Formula, Case, Method, Remark, Result
amorphous GaZnO_x (Ga/Zn = 5/1), "Ga atom (bonded to 4 O; 3.00 Å from the defect) at interstitial H (charge -1; as H on metal; nearest metals Ga at 1.6 Å, Ga at 2.3 Å, Ga at 2.6 Å, Ga at 3.0 Å and Ga at 3.2 Å)", DFT-r2SCAN, such values missed their lab check; a learned potential made the glass; usually not the lowest form at this charge, quadrupole coupling C_Q of ⁷¹Ga 16.7 MHz; field-gradient asymmetry η 0.85
amorphous InGaO_x (In/Ga = 1/5), "Ga atom (bonded to 4 O at 1.77 to 1.86 Å), sample 6, generated by quenching, no defect introduced", r2SCAN with semicore states, such values missed their lab check; a learned potential made the glass, quadrupole coupling C_Q of ⁷¹Ga -16.3 MHz
Ga2O3 in the amorphous state, "Ga atom (bonded to 5 O; 3.52 Å from the defect) at an O vacancy with one H 3.0 Å away (charge -1; as H on metal; the missing O was bonded to 3 Ga; the metals nearest to the vacant site are Ga at 1.0 Å, Ga at 1.8 Å, Ga at 2.5 Å, Ga at 3.0 Å and Ga at 3.2 Å)", LAK on r2SCAN geometries, such values missed their lab check; a learned potential made the glass; metals trap two of the electrons; includes a lasting rearrangement of the glass, quadrupole coupling C_Q of ⁷¹Ga -22.4 MHz
amorphous Ga-Zn oxide (Ga:Zn = 1:1), "Ga atom (bonded to 4 O; 3.86 Å from the defect) at interstitial H (charge -1; as H on metal; nearest metals Zn at 1.6 Å, Zn at 1.6 Å, Ga at 2.7 Å, Ga at 3.0 Å and Ga at 3.4 Å)", LAK on r2SCAN geometries, such values missed their lab check; a learned potential made the glass; usually not the lowest form at this charge; includes a lasting rearrangement of the glass, quadrupole coupling C_Q of ⁷¹Ga 8.0 MHz
amorphous InGaZnO_x (In/Ga/Zn molar ratio 1/4/1), "Ga atom (bonded to 4 O; 2.69 Å from the defect) at an O vacancy holding one H (charge -1; as H on metal; the missing O was bonded to 2 Ga and 1 Zn; nearest metals Ga at 1.5 Å, Ga at 1.5 Å, Zn at 2.1 Å, Zn at 3.5 Å and Zn at 3.6 Å)", LAK on r2SCAN geometries, "such values missed their lab check; a learned potential made the glass; metals trap two of the electrons, and in HSE06 such forms are almost never as stable as charge +1", quadrupole coupling C_Q of ⁷¹Ga 21.8 MHz
amorphous InGaZnO_x (In/Ga/Zn molar ratio 3/2/1), "Ga atom (bonded to 4 O; 3.67 Å from the defect) at an O vacancy holding one H (charge -1; as H on metal; the missing O was bonded to 1 In, 1 Ga and 1 Zn; nearest metals In at 1.9 Å, Ga at 2.0 Å, Zn at 2.4 Å, In at 2.5 Å and Ga at 3.0 Å)", DFT-r2SCAN, "such values missed their lab check; a learned potential made the glass; it may ionize in a larger cell; metals trap two of the electrons, and in HSE06 such forms are almost never as stable as charge +1; includes a lasting rearrangement of the glass", quadrupole coupling C_Q of ⁷¹Ga -15.7 MHz; field-gradient asymmetry η 0.37
amorphous GaZnO_x (Ga/Zn = 2/1), "Ga atom (bonded to 4 O at 1.81 to 1.90 Å) (the lower in coupling of 2 such), sample 4, generated by quenching, no defect introduced", LAK on r2SCAN geometries, such values missed their lab check; a learned potential made the glass, quadrupole coupling C_Q of ⁷¹Ga -15.2 MHz
amorphous In-Ga-Zn oxide (In:Ga:Zn = 3:1:1), "Ga atom (bonded to 5 O; 2.66 Å from the defect) at interstitial H (charge -1; as a hydroxyl; nearest metals Ga at 2.6 Å, Ga at 2.7 Å, In at 2.7 Å, In at 2.8 Å and In at 3.2 Å)", LAK on r2SCAN geometries, "such values missed their lab check; a learned potential made the glass; metals trap two of the electrons, and in HSE06 such forms are almost never as stable as charge +1", quadrupole coupling C_Q of ⁷¹Ga -17.3 MHz
amorphous InGaO_x (In/Ga = 1/1), "Ga atom (bonded to 4 O; to 5 O without the defect; 2.96 Å from the defect) at an O vacancy holding two H (charge +2; as one H on metal and a hydroxyl; the missing O was bonded to 2 In and 2 Ga; nearest metals Ga at 2.0 Å, In at 2.3 Å, Ga at 2.3 Å, In at 3.0 Å and In at 3.3 Å)", DFT-r2SCAN, "such values missed their lab check; a learned potential made the glass; the sign means little, as η is near 1", quadrupole coupling C_Q of ⁷¹Ga 30.3 MHz; field-gradient asymmetry η 0.92
amorphous InGaZnO_x (In/Ga/Zn molar ratio 2/3/1), "Ga atom (bonded to 5 O; 3.13 Å from the defect) at interstitial H (charge -1; as a hydroxyl; nearest metals Ga at 2.3 Å, Ga at 2.4 Å, In at 2.7 Å, In at 2.8 Å and In at 3.0 Å)", LAK on r2SCAN geometries, "such values missed their lab check; a learned potential made the glass; metals trap two of the electrons, and in HSE06 such forms are almost never as stable as charge +1; includes a lasting rearrangement of the glass", quadrupole coupling C_Q of ⁷¹Ga 10.2 MHz
amorphous InGaO_x (In/Ga = 1/2), "Ga atom (bonded to 4 O at 1.83 to 1.87 Å) (the lower in coupling of 2 such), sample 6, generated by quenching, no defect introduced", LAK on r2SCAN geometries, such values missed their lab check; a learned potential made the glass, quadrupole coupling C_Q of ⁷¹Ga -12.9 MHz
amorphous In-Ga-Zn oxide (In:Ga:Zn = 1:2:1), "Ga atom (bonded to 4 O; to 5 O without the defect; 4.00 Å from the defect) at an O vacancy holding one H (charge -1; as H on metal; the missing O was bonded to 2 Ga and 1 Zn; nearest metals Ga at 1.4 Å, Ga at 2.1 Å, Zn at 2.6 Å, Ga at 2.9 Å and Ga at 3.1 Å)", LAK on r2SCAN geometries, "such values missed their lab check; a learned potential made the glass; it may ionize in a larger cell; metals trap two of the electrons, and in HSE06 such forms are almost never as stable as charge +1", quadrupole coupling C_Q of ⁷¹Ga 15.2 MHz
amorphous InGaO_x (In/Ga = 2/1), "Ga atom (bonded to 4 O; 2.82 Å from the defect) at interstitial H (charge +1; as a hydroxyl; nearest metals In at 2.5 Å, Ga at 2.6 Å, In at 2.6 Å, Ga at 2.8 Å and In at 2.8 Å)", LAK on r2SCAN geometries, such values missed their lab check; a learned potential made the glass, quadrupole coupling C_Q of ⁷¹Ga 14.0 MHz